{"formula": "a single Mo adatom on Cu(111) under 3% of biaxial tension", "xc": "RPBE", "remark": "not checked against measurements", "lowest hopping diffusion barrier [eV]": 0.018}
{"formula": "one adsorbed nickel atom on a dimerized Si(100)-(2×1) surface whose dimer atoms each carry a single hydrogen atom", "xc": "r²SCAN+rVV10", "remark": "this method missed its lab check on barriers; the search for paths was incomplete; the adatom is metastable, as it's lower once it enters or rearranges the surface; it lies within the top layers, so is no ordinary adatom", "lowest hopping diffusion barrier [eV]": 1.608, "activation energy for surface diffusion by hopping, second-lowest-barrier direction [eV]": 1.639}
{"formula": "single Co adatom on one layer of pseudomorphic Nb on Mo(110)", "xc": "PBEsol", "remark": "not checked against measurements; functionals disagree on its spin; the added element's arrangement is assumed", "lowest hopping diffusion barrier [eV]": 0.534}
{"formula": "individual F atom on the (0001) surface of Co", "xc": "RPBE", "remark": "the same calculation in r2SCAN+rVV10 missed its lab check on barriers", "lowest hopping diffusion barrier [eV]": 0.156}
{"formula": "single Rh atom adsorbed on Rh(111)", "xc": "RPBE", "remark": "the same calculation in r2SCAN+rVV10 missed its lab check on barriers; functionals disagree on its spin", "lowest hopping diffusion barrier [eV]": 0.126}
{"formula": "isolated Ru adatom on Ru(0001) with in-surface Zr at a concentration of 1/4 ML", "xc": "PBEsol", "remark": "not checked against measurements; the added element's arrangement is assumed", "lowest hopping diffusion barrier [eV]": 1.316}
{"formula": "individual N atom on the (110) surface of W", "xc": "PBEsol", "remark": "the same calculation in r2SCAN+rVV10 missed its lab check on barriers", "lowest hopping diffusion barrier [eV]": 0.714}
{"formula": "individual Cu atom on the (0001) surface of Ti", "xc": "PBEsol", "remark": "the same calculation in r2SCAN+rVV10 missed its lab check on barriers; the program warned about an electronic state", "lowest hopping diffusion barrier [eV]": 0.029}